DFT results

Formula & Symmetry & Case & Method & Remark & Result & experiment \\
\hline
C18H4CuF10N2O4 & P-1 & - & r2SCAN+rVV10 & - & formation enthalpy -0.65 eV per atom & - \\
ZrO2 & - & C migration by the interstitial mechanism, monoclinic, charge -2 & HSE06 hybrid DFT & this method missed its lab check & hopping barrier within the (1 0 0) plane 2.03 eV & - \\
Rh2O3(II)-type Ga2O3 & - & Sn on the Ga site (Sn(Ga)) & r2SCAN with HSE06 band edges & - & donor level (0/+) above Ev 4.28 eV; donor level (0/+) below Ec 0.01 eV & Ga2O3 (β, C2/m): defect level below the conduction band 10 meV, or 0.01 eV (for Sn, donor, activation energy) \\
MgCa14Ba & No. 38 & (100) facet, top layer Ca, then 2 Ca, Ca and BaCa2Mg and, on the other side, top layer 4 Ca, then Ca & r2SCAN meta-GGA & - & avg. surface energy γs 0.45 J m⁻²; average isotropic surface stress (positive = tensile) 0.0 N/m & - \\
InAlN2 & Pmc21 & Al and In on each other's sites, charge: 0 & r2SCAN meta-GGA & - & ΔE for site exchange of a nearby atom pair 0.32 eV & - \\
Ni0.75Mg0.25MoO4 & P2/c & random alloy & r2SCAN+U & - & atomic volume 10.7 Å³/atom & - \\
GaSe2 & P1 & interstitial H & HSE06 hybrid DFT & - & donor level (0/+) above Ev 0.81 eV; donor level (0/+) below Ec 0.79 eV; acceptor level (-/0) above Ev 1.17 eV; acceptor level (-/0) below Ec 0.43 eV & - \\
CuLa3SiSe7 & No. 173 & La monovacancy (V(La)) & HSE06 hybrid DFT & further charges may be stable & transition level (2-/+) above Ev 0.60 eV; transition level (2-/+) below Ec 1.68 eV; triple acceptor level (3-/2-) above Ev 0.99 eV; triple acceptor level (3-/2-) below Ec 1.28 eV & - \\
zinc-blende GaAs & F-43m & Co on Ga's site & r2SCAN with HSE06 band edges & further charges may be stable & acceptor level (-/0) above Ev 0.19 eV; acceptor level (-/0) below Ec 1.17 eV & GaAs (F-43m): defect level above the valence band 0.16 eV (for Co, single acceptor (0/-)), defect level above the valence band 0.14 eV (for Co, acceptor, optical ionization energy, infrared photoionization absorption) \\
In2CdGeAs4 & No. 121 & Y on the Cd site (Y(Cd)), under the most favorable growth conditions for the defect & r2SCAN+rVV10 with HSE06 band edges & - & defect formation energy with EF halfway between the VBM and CBM 1.53 eV & - \\
CuAu-ordered Ga2AsP & No. 115 & Ga monovacancy (V(Ga)), under the most favorable growth conditions for the defect & r2SCAN with HSE06 band edges & - & formation energy E_f of the defect with charge +1 for a Fermi level at the top of the valence band 2.35 eV; formation energy E_f of the defect with charge 0 for a Fermi level at the top of the valence band 3.34 eV; formation energy E_f of the defect with charge -2 for a Fermi level at the top of the valence band 4.26 eV; formation energy E_f of the defect with charge -3 for a Fermi level at the top of the valence band 5.41 eV & - \\
CoPSe & No. 61 & N on the Se site (N(Se)) & r2SCAN with HSE06 band edges & further charges may be stable & 300 K emission peak width (FWHM) for capture of a CBM electron by the 0 charge state 0.27 eV & - \\
AlGaZn3Se6 & No. 146 & N on the Se site (N(Se)), on the 9b lattice site at 0.0, 0.34, 0.13 & DD-RSH-CAM & further charges may be stable & acceptor level (-/0) above Ev 0.68 eV; acceptor level (-/0) below Ec 2.44 eV & - \\
Sn2Mg3O7 & No. 36 & (100) facet, top layer O, then Mg & r2SCAN meta-GGA & - & surface energy per unit area 1.33 J m⁻² & - \\
YBS3O12 & No. 15 & O self-interstitial (O(i)) & r2SCAN with HSE06 band edges & - & unpaired-electron count n_unp at a net charge of +2 0.00; unpaired-electron count n_unp at a net charge of +1 1; unpaired-electron count n_unp at a net charge of 0 0.00; unpaired-electron count n_unp at a net charge of -1 1; unpaired-electron count n_unp at a net charge of -2 0.00 & - \\
Zn4Se3S & No. 215 & S self-interstitial (S(i)) & r2SCAN with HSE06 band edges & - & donor level (0/+) above Ev 0.65 eV; donor level (0/+) below Ec 1.93 eV; transition level (2-/0) above Ev 2.50 eV; transition level (2-/0) below Ec 0.08 eV & - \\